DFT results

[PBE+U] Ba4EuGa5Pb (space group Amm2): volume = 30.9 Å^3/atom